compound  symmetry  case  method  result
BN  F-43m  +0.75% shear strain between [110] and [001]  LDA  lowest Γ-point phonon frequency excluding acoustic modes (imaginary reported as negative) 1067 cm-1
CrMo2W  F-43m  -  MACE-MPA-0 (machine-learned potential)  lowest Γ-point phonon frequency excluding acoustic modes (imaginary reported as negative) 178.6 cm-1
ZnCu2GeSe3Te  Cm  lattice parameters set to Cu2CdGeSe3Te values  r2SCAN  lowest Γ-point phonon frequency excluding acoustic modes (imaginary reported as negative) 62.36 cm-1
CdCs2Cl2Br2  I4/mmm  -  PBEsol  lowest Γ-point phonon frequency excluding acoustic modes (imaginary reported as negative) 38.49 cm-1; relative permittivity εr (electronic contribution, averaged over directions) 3.208; orientationally averaged refractive index in the long-wavelength limit 1.791; birefringence (ne − no) -0.004
zinc cyanamide  R-3m  -  PET-OMat-S (machine-learned potential)  lowest Γ-point phonon frequency excluding acoustic modes (imaginary reported as negative) 154.5 cm-1
Si7C  Amm2  -  Tersoff (force field)  lowest Γ-point phonon frequency excluding acoustic modes (imaginary reported as negative) 180.9 cm-1
GaAl4N5  Immm  -  r2SCAN  lowest Γ-point phonon frequency excluding acoustic modes (imaginary reported as negative) 164.4 cm-1; lattice thermal conductivity at 300 K, averaged over x, y and z 30.54 W/m·K; Tr(κL)/3 at 300 K with zero isotopic mass variance 30.73 W/m·K
GaInZnS4  I-4  -  PBEsol  lowest Γ-point phonon frequency excluding acoustic modes (imaginary reported as negative) 88.16 cm-1; relative permittivity εr (electronic contribution, averaged over directions) 6.387; orientationally averaged refractive index in the long-wavelength limit 2.527; birefringence (ne − no) -0.028
CuNiCo  Imm2  -  MACE-MPA-0 (machine-learned potential)  lowest Γ-point phonon frequency excluding acoustic modes (imaginary reported as negative) 160.4 cm-1
nickel stannate  R-3  -2.25% axial strain in the [11-20] direction  rigid-ion Morse (force field)  lowest Γ-point phonon frequency excluding acoustic modes (imaginary reported as negative) 146.3 cm-1
ordered In0.25Ga0.5Al0.25Sb  P3m1  -  PET-MAD-S 1.6 (machine-learned potential)  lowest Γ-point phonon frequency excluding acoustic modes (imaginary reported as negative) 33.17 cm-1
PbIn2ZnCl6  R3  -  PBEsol  lowest Γ-point phonon frequency excluding acoustic modes (imaginary reported as negative) 35.52 cm-1; relative permittivity εr (electronic contribution, averaged over directions) 4.679; orientationally averaged refractive index in the long-wavelength limit 2.163